DFT results

Q: What does r²SCAN+rVV10 give for the reaction Zr-O + H2 → Zr-H + H-O of one molecule with one Zr-O bond in amorphous Zr2Al2O7 (at one 2.12 Å bond picked for a low transition state, with the attacked Zr bonded to 6 O, and the leaving O to 2 Al and 1 Zr at angles of 108° and 130° to the bond, with the molecule beside it, before it reacts) (remark: a learned potential made the glass)?
A: The attacked-Zr Bader charge is 2.66 e, the Bader charge on the leaving O atom is -1.56 e, the net Bader charge on the reacting molecule's attacking H is 0.00 e and the Bader charge on the transferred H atom is -0.03 e.